PBEsol ΔSCF on r2SCAN+rVV10 geometries gives an F atom (in a molecule with no bond to the surface; bonded to S; F-S 1.57 Å) of intact adsorbed SF4 on amorphous Al₂O₃ surface with OH at an areal density of 7.2 nm⁻² (coverage 0.90 × 10¹⁴ cm⁻²) (remark: not checked against measurements; one small patch, and a learned potential made the glass; the surface is metastable, as it has a lower form; partly dissociated, with a bond stretched by over 18%; at best metastable, as a reacted form is lower; less sure, as electrons probably drifted into a level that the hole pulls down) a ΔBE(F 1s) vs. F bonded to S at 1.66 Å in SF₄(g) of 0.98 eV.

r2SCAN ΔSCF on r2SCAN+rVV10 geometries predicts that an F atom (in C2HF3O2; bonded to C; one of 3 alike) of reacted CF3COOH (turned into C3H4F3O2 (with CH3 from the slab, on Si)) on α-cristobalite SiO₂(101) slab terminated by 2.4 Me3SiO and 2.4 OH groups per nm² of surface (coverage 0.61 × 10¹⁴ cm⁻²) (remark: not checked against measurements; one of several forms of this termination; other products may be lower) has a F 1s core-level shift with respect to C-bound F in gaseous CF₃COOH of -1.55 eV, an initial-state term of ΔE_B(F 1s) relative to F attached to C in CF₃COOH gas of -0.73 eV and a final-state effect on the F 1s core-electron binding energy shift from F bonded to C in gaseous CF₃COOH of -0.82 eV.

r2SCAN ΔSCF on r2SCAN+rVV10 geometries gives an F atom (bonded to C; one of 3 alike) of intact adsorbed CF4 on hydroxylated (1̄11) surface of monoclinic HfO₂ with 2.3 terminal and 2.3 bridging OH groups per nm² (coverage 0.76 × 10¹⁴ cm⁻²) (remark: not checked against measurements) a F 1s core-level shift with respect to C-bound F in gaseous CF₄ of -0.73 eV, an initial-state term of ΔE_B(F 1s) relative to F attached to C in CF₄ gas of 0.49 eV and a final-state effect on the F 1s core-electron binding energy shift from F bonded to C in gaseous CF₄ of -1.22 eV.